amorphous InGaO_x (In/Ga = 1/1), Ga atom (bonded to 5 O at 1.88 to 1.97 Å), no defects, quench #7 | r2SCAN (remark: such values missed their lab check; a learned potential made the glass) | ⁷¹Ga C_Q: 12.7 MHz | EFG tensor asymmetry: 0.32
bilayer of GaSe-type GaInSe2 (Se-Ga-In-Se from the bottom) in AbbA BaaB stacking, stacking order: bottom → top, anions: uppercase | r²SCAN+rVV10 (remark: rough, as the fitted sliding curve is poor) | rigid-layer shear mode frequency: 12.1 cm-1